DFT results

Crystal, Symmetry, Method, Remark, Result
Au7Pd2, P-31m, EAM (force field), -, B_0 172 GPa
Nb2ZrCN2, I4/mmm, PBEsol, without LO-TO splitting, top zone-centre optical mode 668 1/cm